{"compound": "Pt (111)/Ta6S (001) interface", "method": "r2SCAN+rVV10", "work of separation W_sep [J m⁻²]": 6.75, "minimum interfacial distance [Å]": 2.49, "Φ(film) − Φ(substrate) [eV]": 2.11}
{"compound": "Sb (0001) on top of N-ended MoN (11−20)", "method": "r2SCAN+rVV10", "work of separation W_sep [J m⁻²]": 0.380, "work of adhesion (limited to the metal's work of cohesion) [J m⁻²]": 0.383, "contact angle (CA) [deg]": 74.0, "interface spacing [Å]": 2.26}
{"compound": "Bi2TeS2", "space_group": "R3m", "method": "HSE", "calculated min. direct gap [eV]": 1.21}
{"compound": "Bi2Se3 on MoS2", "method": "r2SCAN+rVV10", "Eb [meV/Å^2]": 15.3, "interlayer separation [Å]": 3.35, "interface dipole energy [eV]": -0.00193}
{"compound": "rhombohedral MoS2 (0001) grown on Te2O5 (001)", "method": "r2SCAN+rVV10 with HSE06 band edges", "band offset VBM(film) − VBM(substrate) [eV]": 2.58, "band offset CBM(film) − CBM(substrate) [eV]": 0.655}
{"compound": "BaMg2As2 (0001)/rhombohedral BaTiO3 (11-20) interface", "method": "r2SCAN+rVV10", "work of separation W_sep [J m⁻²]": 0.970, "minimum interfacial distance [Å]": 1.95, "interface dipole potential [eV]": 0.658}
{"compound": "IrP3 (100) grown on Si (100)", "method": "r2SCAN+rVV10 with HSE06 band edges", "band offset VBM(film) − VBM(substrate) [eV]": 0.801, "band offset CBM(film) − CBM(substrate) [eV]": 0.381}
{"compound": "Cu (100)/Ag2ZnSnS4 (001) interface", "method": "r2SCAN+rVV10", "remark": "this method failed a lab check: work of separation", "work of separation W_sep [J m⁻²]": 1.47}
{"compound": "Gd2BiO2 (101)/CaZn2As2 (0001) interface", "method": "r2SCAN+rVV10", "remark": "this method failed a lab check: work of separation", "work of separation W_sep [J m⁻²]": 1.02}
{"compound": "R-3 ZnTiO3(10-14) on F-43m InP(110)", "method": "r2SCAN+rVV10 with HSE06 band edges", "band offset VBM(film) − VBM(substrate) [eV]": -2.36, "band offset CBM(film) − CBM(substrate) [eV]": 1.01}
{"compound": "Pt (111) on top of Sb2O3 (100)", "method": "r2SCAN+rVV10 with HSE06 band edges", "Schottky barrier to the conduction band [eV]": 1.72}
{"compound": "YSe (100)/Rb2PtC2 (10-10) interface", "method": "r2SCAN+rVV10", "minimum interfacial distance [Å]": 3.41, "interface dipole potential [eV]": 0.920}
{"compound": "K2Se (110) grown on AlGaN2 (100) [wurtzite (11-20)]", "method": "r2SCAN+rVV10 with HSE06 band edges", "band offset VBM(film) − VBM(substrate) [eV]": 1.07, "band offset CBM(film) − CBM(substrate) [eV]": -0.354}
{"compound": "MnAs (10-10)/CaP (10-10) interface", "method": "r2SCAN+rVV10", "remark": "this method failed a lab check: work of separation", "work of separation W_sep [J m⁻²]": 1.30}
{"compound": "Ca5P3O12F (11-20) grown on Si (111)", "method": "r2SCAN+rVV10 with HSE06 band edges", "band offset VBM(film) − VBM(substrate) [eV]": -3.54, "band offset CBM(film) − CBM(substrate) [eV]": 2.89}
{"compound": "Au (111)/Sr2GeSe4 (010) interface, coincidence cell 3", "method": "r2SCAN+rVV10", "remark": "this method failed a lab check: work of separation", "work of separation W_sep [J m⁻²]": 0.688}
{"compound": "ZrSi (001)/BaAg5 (11-21) interface", "method": "r2SCAN+rVV10", "work of separation W_sep [J m⁻²]": 1.93, "minimum interfacial distance [Å]": 2.48, "Φ(film) − Φ(substrate) [eV]": 0.281}
{"compound": "CdCl2 on BiOBr", "method": "r2SCAN+rVV10 with HSE06 band edges", "remark": "this method failed a lab check: barrier for holes", "band offset VBM(bottom layer) − VBM(top layer) [eV]": 1.04}
{"compound": "InP (110)/tetragonal BaTiO3 (100) interface", "method": "r2SCAN+rVV10", "work of separation W_sep [J m⁻²]": 0.751, "minimum interfacial distance [Å]": 2.25, "interface dipole potential [eV]": 0.118}
{"compound": "Ru4Si3 (010)/CdCN2 (01-12) interface", "method": "r2SCAN+rVV10", "remark": "this method failed a lab check: work of separation", "work of separation W_sep [J m⁻²]": 1.08}
{"compound": "L12 HfAl3", "space_group": "Pm-3m", "method": "r²SCAN", "Wad on α-Al2O3(0001) (r2SCAN) [J m⁻²]": 0.69}
{"compound": "UN2 (111) with a CoSi (111) overlayer", "method": "r2SCAN+rVV10 with HSE06 band edges", "remark": "this method failed a lab check: a barrier's change between two metals on one substrate", "Schottky barrier to the conduction band [eV]": 0.232, "Schottky barrier to the valence band [eV]": 1.11}
{"compound": "In (101)/Y5Si3 (10-10) interface, coincidence cell 2", "method": "r2SCAN+rVV10", "work of separation W_sep [J m⁻²]": 2.17, "minimum interfacial distance [Å]": 2.70, "Φ(film) − Φ(substrate) [eV]": 1.02}
{"compound": "TiSi2/Si (001) Schottky contact", "method": "r2SCAN with HSE06 band edges", "Schottky barrier to the conduction band [eV]": 0.450, "Schottky barrier to the valence band [eV]": 0.669, "measured": "TiSi2 on Si: Schottky barrier for electrons 0.6 eV (n+ Si contact), Schottky barrier for holes 0.49 eV (p-type)"}